Calculated properties

rVV10 run on orthorhombic PtSi (Pnma) finished: N(E) within ~0.2 eV of EF = 0.249 states/eV per atom
revPBE run on MgCu₃O₄ (Cm, monoclinic), at 5 GPa finished: N(E) within ~0.2 eV of EF = 1.010 states/eV per atom
AM05 run on GaAlNSb (R3m, rhombohedral) finished: N(E) within ~0.2 eV of EF = 0.336 states/eV per atom
DFT (PBEsol) run on LaPt₂B₂C (lanthanum platinum borocarbide) (I4/mmm, tetragonal) finished: N(E) within ~0.2 eV of EF = 0.377 states/eV per atom
r2SCAN meta-GGA run on ordered HfGe₀.₅Si₁.₅ (C2, monoclinic) finished: N(E) within ~0.2 eV of EF = 0.283 states/eV per atom
DFT (PBEsol) run on CuBiTe₂ (R3m, rhombohedral) finished: N(E) within ~0.2 eV of EF = 0.392 states/eV per atom, mean Fermi velocity ⟨vF⟩ = 4.250 10⁵ m/s
DFT (PBE) run on HfWMo2N4 (P2/m), at 2 GPa finished: N(E) within ~0.2 eV of EF = 0.449 states/eV per atom
rSCAN run on Ni₄MgSn (P6̄m2, hexagonal), at 10 GPa finished: N(E) within ~0.2 eV of EF = 0.577 states/eV per atom
DFT (PBE) run on V₂WNb₂C₅ (R3̄m, rhombohedral), +2% biaxial strain in the (0001) plane, other dimensions held finished: N(E) within ~0.2 eV of EF = 0.532 states/eV per atom
DFT-LDA run on NbTi₂TaSi₄ (Pmmm, orthorhombic), at 16 GPa finished: N(E) within ~0.2 eV of EF = 0.502 states/eV per atom
r2SCAN meta-GGA run on GaAlNAs (R3m, rhombohedral), +1.5% biaxial strain in the (0001) plane finished: N(E) within ~0.2 eV of EF = 0.109 states/eV per atom, energy difference ΔE with respect to the unstrained lattice = 4.320 meV per atom, average in-plane stress (tensile positive) = 2.761 GPa
DFT (PBE) run on WSiC₂ (P6₃mc, hexagonal), on the lattice of TiSiC2 finished: N(E) within ~0.2 eV of EF = 0.311 states/eV per atom